Within HSE06, Na₂LiSc₃S₆ [P2/m, no. 10] is found to have a computed band gap of 0.97 eV.
Li6ZnCl8 [Fm-3m] was studied in MACE-MPA-0 (machine-learned potential), where its volume equals 18.5 Å³ per atom.
Ge₂Ti₂Te₅ [P3̄m1, no. 164] was studied in rev-vdW-DF2, where its lattice constant a equals 3.804 Å, its lattice constant c equals 18.58 Å, its density equals 6.269 g/cm³, its mean distance to the nearest neighbour equals 2.821 Å, its shortest distance from Ge to its first shell of neighbours equals 2.913 Å and its longest distance from Ge to its first shell of neighbours equals 2.913 Å.
In experiments on RbI (NaCl type, Fm-3m), the density is 3.55 g/cm³. CsCl-type rubidium iodide [Pm3̄m, no. 221] was studied in r2SCAN, where its density equals 4.048 g/cm³, its mean distance to the nearest neighbour equals 3.839 Å, its lattice constant a equals 4.433 Å and its mean distance from the Rb site to its 8 nearest neighbours equals 3.839 Å.
Measurements on Nb0.5Mo0.5 (alloy, bcc, Im-3m) find a Debye temperature of 380 K (calorimetric). Within PET-MAD-S 1.6 (machine-learned potential), NbMo [Cmmm, no. 65] is found to have a shear modulus (Hill average) of 56.14 GPa, a Young's modulus (Hill average) of 149.2 GPa, a Poisson's ratio (Hill average) of 0.329, a longitudinal speed of sound in a polycrystal of 4.857 km/s, a transverse speed of sound in a polycrystal of 2.454 km/s and an elastic Debye temperature of 319.7 K.
Within vdW-DF-cx, RbMgLaMoO₆ [F4̄3m, no. 216] is found to have a volume of 12.5 Å³ per atom.
Within r2SCAN, Fe2PtNi [Cmmm] is found to have a net magnetic moment of 1.73 μB per atom.
TaWCN [R3m, no. 160] (+3% axial strain in the [0001] direction) was studied in PBEsol, where its density of states within about 0.2 eV of the Fermi level equals 0.301 states/eV per atom, its mean Fermi velocity equals 6.743 10⁵ m/s, its energy relative to the unstrained cell equals 8.996 meV/atom and its uniaxial stress, positive in tension equals 8.956 GPa.